Simulation summary

compound  space group  case  method  remark  result
Bi2Ge2O7  C2/m  Se substituting for O (site 2 of 3), 1 in 21  HISS+SOC  -  computed largest energy gap near the Fermi level 3.378 eV; computed HOMO-LUMO gap 3.378 eV
In7Al  Fm-3m  -  DFT-r2SCAN  -  lattice parameter a 9.301 Å
La2Zn2Al3  P21/m, monoclinic  neutral La-site vacancy (12-fold site), 28-atom cell, from the pure elements  DFT-r2SCAN  -  defect formation enthalpy ΔHf 4.0 eV
Sr2GaAl7  P-4m2  Li substituting for Ga, 1 in 4  DFT-r2SCAN  -  lattice parameter a 4.441 Å; c-axis lattice parameter 11.21 Å; ⟨dNN⟩ (dopant site, 4-fold coordination) 2.678 Å; volume change per atom 0.034 %
PdAl2  Fm-3m, cubic  Pt atom occupying a Pd lattice site, 12.5% Pt  DFT-HSE06  -  mean density of states in a window of roughly ±0.4 eV centred on EF 0.339 states/eV per atom
CaLa2Ag6  P6/mmm, hexagonal  (10-10) face, 21.4 Å film  r2SCAN+SOC  -  mean density of states in a window of roughly ±0.2 eV centred on EF 0.669 states/eV per atom
Cu4Zn2Ge2SeS3Te4  Cm, monoclinic  -  optPBE-vdW  doubtful: it includes the strain energy of another functional's geometry  formation energy -0.3 eV per atom
CoNi4  I4/m, tetragonal  -  DFT-PBEsol  -  vt (polycrystal) 3.522 km/s; Debye temperature ΘD from the average sound velocity 535.8 K
WRh3  P63/mmc, hexagonal  (10-10) face, 14.1 Å film  DFT-r2SCAN  -  computed band gap 0.0 eV
Sc6Ag5AuAl6  P3, trigonal  -  r2SCAN+D3(BJ)-ATM  -  mean density of states in a window of roughly ±0.4 eV centred on EF 0.408 states/eV per atom; ΔE_mix vs. P-62c ScAuAl and P-62c ScAgAl -3.499 meV per atom
1T-HfTe2  -  Zr atom occupying a Hf lattice site, 1 in 9  HSEsol  -  mean density of states in a window of roughly ±0.4 eV centred on EF 0.144 states/eV per atom
Sr2MgS3  P-3m1, trigonal  (10-10) face, 3.5 Å film  DFT-PBEsol  -  E_vac − E_CBM 2.8 eV